amorphous HfO2 on monolayer WSe2, O atom (bonded to 3 Hf at 2.09 to 2.19 Å; 3.1 Å from the defect's centre; 4.6 Å into the amorphous HfO2 from the interface) at an O vacancy (charge +2; 6.4 Å into the amorphous HfO2 from the interface) in a stack by HSE06 ΔSCF on HSE06+D3(BJ) geometries (remark: atoms' shifts narrowly missed their lab check; one small model of the interface; includes a wider rearrangement of the stack; an unsure alignment; atoms move off their sites; the defect has rebonded away from its first site) -> core-level shift (CLS) of O 1s from its mean binding energy inside the pristine (defect-free) amorphous HfO<sub>2</sub> 0.59 eV
amorphous Ga-Zn oxide (Ga:Zn = 2:1), O atom (neighbours Ga at 1.82 Å (which has 4 O), Ga at 1.82 Å (4 O), Zn at 2.39 Å (5 O); 2.96 Å from the defect) at interstitial H (charge -1; as H on metal; nearest metals Ga at 1.5 Å, Ga at 2.5 Å, Ga at 2.8 Å, Ga at 3.0 Å and Ga at 3.1 Å) by r²SCAN ΔSCF (remark: not checked against measurements; a learned potential made the glass; usually not the lowest form at this charge; without the cell's charged background, about 0.2 eV higher per unit of positive charge) -> ΔE<sub>B</sub>(O 1s) with respect to the pristine-film O average -0.62 eV
amorphous In-Zn oxide (In:Zn = 5:1), O atom (neighbours Zn at 1.89 Å (which has 4 O), In at 2.06 Å (5 O), In at 2.16 Å (4 O), In at 2.45 Å (6 O); 2.31 Å from the defect) at an O vacancy holding one H (charge +1; as H on metal; the missing O was bonded to 3 In; nearest metals In at 2.1 Å, In at 2.3 Å, In at 2.4 Å, Zn at 3.1 Å and In at 3.8 Å) by r²SCAN ΔSCF (remark: not checked against measurements; a learned potential made the glass; without the cell's charged background, about 0.2 eV higher per unit of positive charge) -> ΔE<sub>B</sub>(O 1s) with respect to the pristine-film O average 0.71 eV
amorphous In-Ga-Zn oxide (In:Ga:Zn = 2:1:2), O atom (of a hydroxyl; neighbours Zn at 2.07 Å (which has 4 O), In at 2.27 Å (6 O), In at 2.37 Å (6 O); H at 0.970 Å; 0.97 Å from the defect) at interstitial H (charge +1; as a hydroxyl; nearest metals Zn at 2.4 Å, In at 2.7 Å, In at 2.7 Å, In at 2.8 Å and Zn at 2.9 Å) by HSE06 ΔSCF on r²SCAN geometries (remark: a learned potential made the glass; without the cell's charged background, about 0.2 eV higher per unit of positive charge) -> ΔE<sub>B</sub>(O 1s) with respect to the pristine-film O average 1.64 eV
non-crystalline HfO<sub>2</sub> layer over a non-crystalline InGa<sub>3</sub>Zn<sub>2</sub>O<sub>8</sub> underlayer, O atom (bonded to 1 Ga at 1.81 Å and 2 Zn at 1.92 to 1.93 Å; 5.3 Å from the defect's centre; 0.3 Å into the amorphous InGa3Zn2O8 from the interface) at an O vacancy (charge 0; 1.1 Å into the amorphous HfO2 from the interface) in a stack by r²SCAN ΔSCF on HSE06 geometries (remark: atoms' shifts narrowly missed their lab check; one small model of the interface) -> core-level shift (CLS) of O 1s from its mean binding energy inside the pristine (defect-free) amorphous InGa<sub>3</sub>Zn<sub>2</sub>O<sub>8</sub> -0.93 eV
amorphous indium-zinc oxide (1:1 In:Zn), O atom (neighbours Zn at 1.98 Å (which has 4 O), Zn at 1.98 Å (3 O), Zn at 2.08 Å (6 O), In at 2.23 Å (6 O); 2.5 Å from the defect) at an O vacancy holding one H (charge -1; as H on metal; the missing O was bonded to 1 In and 3 Zn; nearest metals Zn at 2.2 Å, Zn at 2.2 Å, Zn at 2.2 Å, In at 2.3 Å and Zn at 2.7 Å) by LAK ΔSCF on r²SCAN geometries (remark: not checked against measurements; a learned potential made the glass; it may ionize in a larger cell; metals trap two of the electrons, and in HSE06 such forms are almost never as stable as charge +1; without the cell's charged background, about 0.2 eV higher per unit of positive charge) -> ΔE<sub>B</sub>(O 1s) with respect to the pristine-film O average -0.03 eV
non-crystalline Al<sub>2</sub>O<sub>3</sub> layer over a non-crystalline In<sub>3</sub>GaZn<sub>2</sub>O<sub>8</sub> underlayer, O atom (bonded to 1 H at 1.00 Å, 2 In at 2.18 to 2.30 Å and 1 Al at 2.23 Å; bonded to the added H and Al; 6.7 Å into the amorphous In3GaZn2O8 from the interface) at Al on In's site with added H (charge +1; 6.9 Å into the amorphous In3GaZn2O8 from the interface) in a stack by HSE06 ΔSCF (remark: atoms' shifts narrowly missed their lab check; one small model of the interface) -> core-level shift (CLS) of O 1s from its mean binding energy inside the pristine (defect-free) amorphous In<sub>3</sub>GaZn<sub>2</sub>O<sub>8</sub> 1.56 eV
hydroxylated m-HfO<sub>2</sub>(-111) with terminal and bridging OH coverages of 2.3 and 2.3 nm⁻², O atom (in C4H11O3Si; bonded to C and Si, and to Hf of the surface; one of 2 alike) of the adsorbed product of the step O-Si(OEt)3* + H2O → O-Si(OH)(OEt)2* + EtOH (earlier: Si(OEt)4 binds at O-H and loses OEt as EtOH), adsorbate coverage of 0.76 per nm² by r²SCAN ΔSCF on r²SCAN+rVV10 geometries (remark: not checked against measurements; the product may have lower forms) -> O 1s core-electron binding energy shift (ΔCEBE) relative to O bonded to C and Si in the free TEOS molecule -0.31 eV, initial-state part of the O 1s shift (relative to O bonded to C and Si in gaseous Si(OEt)4) 1.12 eV, final-state (screening) part of the O 1s shift (relative to O bonded to C and Si in gaseous Si(OEt)4) -1.43 eV
amorphous indium-gallium oxide (1:5 In:Ga), O atom (neighbours Ga at 1.81 Å (which has 4 O), Ga at 1.89 Å (5 O), Ga at 2.00 Å (4 O); 2.4 Å from the defect) at an O vacancy with one H 4.1 Å away (charge +1; as H on metal; the missing O was bonded to 3 Ga; the metals nearest to the vacant site are Ga at 2.2 Å, Ga at 2.6 Å, Ga at 2.9 Å, Ga at 3.1 Å and Ga at 3.1 Å) by r²SCAN ΔSCF (remark: not checked against measurements; a learned potential made the glass; without the cell's charged background, about 0.2 eV higher per unit of positive charge) -> ΔE<sub>B</sub>(O 1s) with respect to the pristine-film O average -0.23 eV
amorphous In-Ga-Zn oxide (In:Ga:Zn = 1:3:6), O atom (of those within 4 Å) whose 1s level changes most at an O vacancy holding two H (charge 0) by r²SCAN ΔSCF (remark: not checked against measurements; a learned potential made the glass; some sites include a lasting rearrangement of the glass) -> O 1s XPS binding-energy shift from the element's mean in the defect-free film (8-site average) 0.13 eV, lowest of 8 site-resolved oxygen 1s binding-energy shifts, with the oxygen mean in the defect-free film taken as zero -0.58 eV, XPS binding-energy shift of O 1s from the oxygen average in the defect-free film (highest value among 8 sites) 0.64 eV, O 1s XPS BE shift variability between sites (1 SD, n = 8) 0.42 eV
SiO<sub>2</sub>(101) (α-cristobalite, single SiOH: 4.9 nm⁻²), O atom (in C2H7NOSb; bonded to H and Sb; accepting an H bond from O) of the adsorbed product of the step O-Sb(NMe2)2* + H2O → O-Sb(NMe2)(OH)* + HNMe2 (earlier: Sb(NMe2)3 binds at O-H and loses NMe2 as HNMe2), adsorbate coverage of 0.61 per nm² by HSE06 ΔSCF on r²SCAN+rVV10 geometries (remark: not checked against measurements; the product may have lower forms; less sure, as electrons probably drifted into a level that the hole pulls down) -> O 1s core-level shift with respect to O bound to 2 H atoms in gaseous H<sub>2</sub>O -1.78 eV
non-crystalline Al<sub>2</sub>O<sub>3</sub> layer over a non-crystalline InGaZn<sub>4</sub>O<sub>7</sub> underlayer, O atom (bonded to 1 Al at 1.77 Å and 2 Zn at 1.88 to 2.02 Å; 2.8 Å from the defect's centre; 0.4 Å into the amorphous Al2O3 from the interface) at an O vacancy (charge 0; 0.1 Å into the amorphous Al2O3 from the interface) in a stack by r²SCAN ΔSCF on HSE06 geometries (remark: atoms' shifts narrowly missed their lab check; one small model of the interface; includes a wider rearrangement of the stack) -> O 1s BE shift vs. the same atom without the defect -0.47 eV
(001)Si/HfO<sub>2</sub> structure, O atom (bonded to 4 Hf at 2.09 to 2.26 Å; 2.5 Å from the defect's centre; 3.9 Å into the amorphous HfO2 from the interface) at an O vacancy (charge 0; 5.3 Å into the amorphous HfO2 from the interface) in a stack by HSE06 ΔSCF (remark: atoms' shifts narrowly missed their lab check; one small model of the interface) -> core-level shift (CLS) of O 1s from its mean binding energy inside the pristine (defect-free) amorphous HfO<sub>2</sub> -0.20 eV
amorphous gallium-zinc oxide (1:1 Ga:Zn), O atom (neighbours Ga at 1.84 Å (which has 4 O), Zn at 1.99 Å (5 O), Zn at 2.05 Å (4 O), Zn at 2.11 Å (4 O)), melt-quench model no. 7, without defects by r²SCAN ΔSCF (remark: not checked against measurements; a learned potential made the glass) -> ΔE<sub>B</sub>(O 1s) with respect to the pristine-film O average -0.17 eV
hexagonal lanthanum sesquioxide, lanthanum-site copper, charge -2, atom: O with 1 Cu at 1.85 Å and 3 La at 2.39 to 2.46 Å, 1.8 Å from the defect by PBEsol ΔSCF on r²SCAN geometries (remark: such values missed their lab check) -> oxygen 1s core-electron binding energy minus its value at the same site in the defect-free lattice 0.23 eV, O 1s binding energy minus its site-averaged value in the defect-free lattice 0.36 eV
melt-quenched amorphous InGaZnO<sub>4</sub> (quench rate 270 K/ps), O atom (neighbours Ga at 1.92 Å (which has 4 O), Zn at 2.16 Å (4 O), In at 2.16 Å (6 O), In at 2.23 Å (5 O); 1.53 Å from the defect) at an O vacancy (charge +2; the missing O was bonded to 1 In and 2 Ga; nearest metals Ga at 2.0 Å, In at 2.1 Å, In at 2.8 Å, Ga at 3.0 Å and Ga at 3.1 Å) by r²SCAN ΔSCF (remark: not checked against measurements; a learned potential made the glass; without the cell's charged background, about 0.2 eV higher per unit of positive charge) -> ΔE<sub>B</sub>(O 1s) with respect to the pristine-film O average 1.13 eV
ordered Hf<sub>0.5</sub>Zr<sub>0.5</sub>O<sub>2</sub> (Pc, #7), complex formed by zirconium-site lanthanum and a vacancy on the oxygen sublattice, polar orthorhombic phase, Hf and Zr in alternate (001) planes, charge +1, on the O site with 2 Zr at 2.04 to 2.16 Å and 1 Hf at 2.13 Å, atom: O with 2 Hf at 2.10 to 2.22 Å, 1 Zr at 2.17 Å and 1 La at 2.45 Å, 2.4 Å from the defect by r²SCAN ΔSCF (remark: such values missed their lab check) -> oxygen 1s core-electron binding energy minus its value at the same site in the defect-free lattice -0.27 eV, O 1s binding energy minus its site-averaged value in the defect-free lattice -0.05 eV, O 1s BE shift due to initial-state effects, relative to the same lattice site in the pristine bulk -0.24 eV, final-state contribution to the O 1s core-level shift relative to the same site in the perfect crystal -0.03 eV
SiO<sub>2</sub> film on (11-20)-oriented 4H-SiC, O atom (bonded to 3 Si at 1.84 to 1.86 Å; 0.3 Å from the defect's centre; 2.5 Å into the 4H-SiC from the interface) at a C vacancy (charge +2; 2.2 Å into the 4H-SiC from the interface) in a stack by PBEsol ΔSCF on HSE06 geometries (remark: atoms' shifts narrowly missed their lab check; one small model of the interface; atoms move off their sites; includes this model's interface dipole) -> core-level shift (CLS) of O 1s from its mean binding energy inside the pristine (defect-free) amorphous SiO<sub>2</sub> 1.47 eV, O 1s ΔBE (initial-state part, ref. mean BE inside a-SiO<sub>2</sub> without the defect) 3.30 eV, O 1s binding energy shift arising from final-state effects, relative to the average line inside the amorphous SiO<sub>2</sub> in the absence of the defect -1.83 eV
(010) β-Ga<sub>2</sub>O<sub>3</sub> hydroxylated to 5.8 bridging and 5.8 terminal OH/nm², O atom (in C2H6GaO3; bonded to O and C) of the adsorbed product of the step O-GaMe2* + O3 → O-GaMe(OOOMe)* (earlier: GaMe3 binds at O-H and loses Me as CH4), adsorbate coverage of 0.73 per nm² by HSE06 ΔSCF on r²SCAN+rVV10 geometries (remark: not checked against measurements; the product may have lower forms; less sure, as electrons probably drifted into a level that the hole pulls down) -> O 1s core-level shift with respect to O bound to another O in gaseous O<sub>3</sub> -2.78 eV
SiO2 on Si(001) (model 3), O atom (bonded to 2 Si at 1.62 to 1.64 Å with an angle of 146°; 4.3 Å from the defect's centre; 0.5 Å into the amorphous SiO2 from the interface) at a Si vacancy with added 2 H (charge -1; spin moment 1 μB; 3.4 Å into the Si from the interface) in a stack by r²SCAN ΔSCF on HSE06 geometries (remark: atoms' shifts narrowly missed their lab check; one small model of the interface; the mean of any spin-split line) -> core-level shift (CLS) of O 1s from its mean binding energy inside the pristine (defect-free) amorphous SiO<sub>2</sub> -1.17 eV
amorphous indium-zinc oxide (1:2 In:Zn), O atom (neighbours Zn at 1.95 Å (which has 4 O), In at 2.08 Å (4 O), In at 2.19 Å (5 O), Zn at 2.29 Å (5 O); 2.65 Å from the defect) at an O vacancy holding one H (charge -1; as H on metal; the missing O was bonded to 3 In and 2 Zn; nearest metals In at 1.8 Å, Zn at 2.1 Å, In at 2.3 Å, In at 2.8 Å and Zn at 2.9 Å) by LAK ΔSCF on r²SCAN geometries (remark: not checked against measurements; a learned potential made the glass; it may ionize in a larger cell; metals trap two of the electrons, and in HSE06 such forms are almost never as stable as charge +1; without the cell's charged background, about 0.2 eV higher per unit of positive charge) -> ΔE<sub>B</sub>(O 1s) with respect to the pristine-film O average 0.44 eV
W(110)/monoclinic HfO<sub>2</sub>(010)/W(110) stack, O atom (bonded to 1 Si at 1.86 Å and 3 W at 2.09 to 2.31 Å; bonded to the added Si; 1.4 Å outside the electrode's outer plane) at Si on Hf's site (2.8 Å into the monoclinic HfO2(010) from the electrode's outer plane) in a stack by r²SCAN ΔSCF (remark: atoms' shifts narrowly missed their lab check; one small model of the interface; includes a wider rearrangement of the stack; atoms move off their sites; the shift's zero is unsure by a few tenths of an eV) -> ΔE<sub>B</sub>(O 1s) with respect to the mean E<sub>B</sub> 3 to 5.5 Å from the metal in monoclinic HfO<sub>2</sub>(010) without the defect 0.24 eV
(0001) Al<sub>0.25</sub>Ga<sub>0.75</sub>N capped with Al<sub>2</sub>O<sub>3</sub>, O atom (bonded to 3 Al at 1.82 to 1.85 Å; 1.5 Å from the defect's centre; 3.7 Å into the amorphous Al2O3 from the interface at the Ga face (0001) of Al0.25Ga0.75N) at an O vacancy (charge +2; 2.7 Å into the amorphous Al2O3 from the interface at the Ga face (0001) of Al0.25Ga0.75N) in a stack by r²SCAN ΔSCF on HSE06 geometries (remark: atoms' shifts narrowly missed their lab check; one small model of the interface; the glass has partly ordered) -> core-level shift (CLS) of O 1s from its mean binding energy inside the pristine (defect-free) amorphous Al<sub>2</sub>O<sub>3</sub> 1.34 eV
(001)Ge/GeO<sub>2</sub> structure, O atom (bonded to 2 Ge at 1.75 to 1.78 Å with an angle of 135°; 3.6 Å from the defect's centre; 0.8 Å into the amorphous GeO2 from the interface) at a Ge dangling bond (backed by three Ge) (charge -1; 1.3 Å into the Ge from the interface) in a stack by r²SCAN ΔSCF on HSE06 geometries (remark: atoms' shifts narrowly missed their lab check; one small model of the interface) -> core-level shift (CLS) of O 1s from its mean binding energy inside the pristine (defect-free) amorphous GeO<sub>2</sub> -1.54 eV
anatase titanium(IV) oxide, complex formed by titanium-site aluminum and titanium-site yttrium, charge 0, atom: O with 1 O at 1.50 Å, 1 Al at 1.90 Å, 1 Ti at 2.13 Å and 1 Y at 2.28 Å, 1.9 Å from the defect by PBEsol ΔSCF on r²SCAN geometries (remark: such values missed their lab check; less sure, as charge may have moved towards the hole) -> O 1s BE shift vs. pristine crystal 2.62 eV
non-crystalline HfO<sub>2</sub> layer over a non-crystalline In<sub>2</sub>O<sub>3</sub> underlayer, O atom (bonded to 3 Hf at 2.06 to 2.40 Å; 1.9 Å from the defect's centre; 1.6 Å into the amorphous HfO2 from the interface) at an O vacancy (charge +2; at the interface) in a stack by PBEsol ΔSCF on HSE06 geometries (remark: atoms' shifts narrowly missed their lab check; one small model of the interface; includes a wider rearrangement of the stack) -> O 1s BE shift vs. the same atom without the defect 0.72 eV, initial-state part of the defect-induced O 1s BE shift (same atom, with vs. without the defect) 0.90 eV, final-state component of the O 1s CLS vs. the same atom in the defect-free cell -0.18 eV
non-crystalline Al<sub>2</sub>O<sub>3</sub> layer over a non-crystalline SiO<sub>2</sub> underlayer, O atom (bonded to 3 Al at 1.76 to 1.81 Å; 3.2 Å from the defect's centre; 0.3 Å into the amorphous Al2O3 from the interface) at interstitial H (charge +1; 1.5 Å into the amorphous SiO2 from the interface) in a stack by HSE06 ΔSCF (remark: atoms' shifts narrowly missed their lab check; one small model of the interface; includes a wider rearrangement of the stack; not converged with the cell's size) -> O 1s BE shift vs. the same atom without the defect 0.12 eV
(0001) GaN capped with Al<sub>2</sub>O<sub>3</sub>, O atom (bonded to 3 Al at 1.73 to 1.86 Å; 3.0 Å from the defect's centre; 2.9 Å into the amorphous Al2O3 from the interface at the Ga face (0001) of GaN) at an O vacancy with added H (charge +1; 0.7 Å into the amorphous Al2O3 from the interface at the Ga face (0001) of GaN) in a stack by HSE06 ΔSCF (remark: atoms' shifts narrowly missed their lab check; one small model of the interface; the glass has partly ordered) -> core-level shift (CLS) of O 1s from its mean binding energy inside the pristine (defect-free) amorphous Al<sub>2</sub>O<sub>3</sub> -0.05 eV
non-crystalline ZrO<sub>2</sub> layer over a non-crystalline Al<sub>2</sub>O<sub>3</sub> underlayer, O atom (bonded to 4 Al at 1.75 to 2.22 Å; 3.0 Å from the defect's centre; 2.2 Å into the amorphous Al2O3 from the interface) at an O vacancy (charge +2; 3.0 Å into the amorphous Al2O3 from the interface) in a stack by HSE06 ΔSCF (remark: atoms' shifts narrowly missed their lab check; one small model of the interface; includes a wider rearrangement of the stack; includes this model's interface dipole) -> core-level shift (CLS) of O 1s from its mean binding energy inside the pristine (defect-free) amorphous ZrO<sub>2</sub> 2.06 eV
hydroxylated α-Al<sub>2</sub>O<sub>3</sub>(0001) termination with 15.3 μ-OH/nm², O atom (in C6H14O3V; bonded to V; accepting an H bond from O) of the adsorbed product of the step O-H* + VO(OiPr)3 → O-VO(OiPr)2* + iPrOH, adsorbate coverage of 0.73 per nm² by PBEsol ΔSCF on r²SCAN+rVV10 geometries (remark: not checked against measurements; the product may have lower forms; less sure, as electrons probably drifted into a level that the hole pulls down) -> core-level O 1s binding-energy shift (relative to O bonded to V in gaseous VO(OiPr)3) -1.24 eV
amorphous In-Zn oxide (In:Zn = 1:5), O atom (neighbours Zn at 1.93 Å (which has 3 O), Zn at 1.94 Å (4 O), Zn at 2.01 Å (4 O), Zn at 2.13 Å (4 O); 1.95 Å from the defect) at an O vacancy (charge +2; the missing O was bonded to 4 Zn; nearest metals Zn at 2.1 Å, Zn at 2.4 Å, Zn at 2.5 Å, Zn at 3.1 Å and Zn at 3.2 Å) by HSE06 ΔSCF on r²SCAN geometries (remark: not checked against measurements; a learned potential made the glass; includes a lasting rearrangement of the glass; without the cell's charged background, about 0.2 eV higher per unit of positive charge) -> ΔE<sub>B</sub>(O 1s) with respect to the pristine-film O average 0.92 eV
amorphous gallium-zinc oxide (1:5 Ga:Zn), O atom (of a hydroxyl; neighbours Zn at 1.94 Å (which has 4 O), Zn at 2.02 Å (4 O), Zn at 2.12 Å (4 O); H at 0.975 Å; 0.97 Å from the defect) at an O vacancy holding two H (charge +2; as one H on metal and a hydroxyl; the missing O was bonded to 1 Ga and 3 Zn; nearest metals Ga at 1.7 Å, Zn at 2.1 Å, Zn at 2.1 Å, Zn at 2.3 Å and Zn at 3.4 Å) by r²SCAN ΔSCF (remark: a learned potential made the glass; without the cell's charged background, about 0.2 eV higher per unit of positive charge) -> ΔE<sub>B</sub>(O 1s) with respect to the pristine-film O average 1.81 eV